Calculated properties

## otherwise clean (110)-oriented AlAs surface, reaction C2H5* + H* → C2H6(g) (recombinative desorption) at two bonded surface atoms (Al-C2H5 and As-H), slab model with a 1.36 nm² lateral cell
r²SCAN+rVV10 results
TS distance between the C and H atoms that become bonded: 1.64 Å
TS bond length of the Al–C bond that is cleaved: 2.08 Å
TS bond length of the As–H bond that is cleaved: 1.77 Å
lower-bound estimate of the transition structure's imaginary frequency: 900 cm-1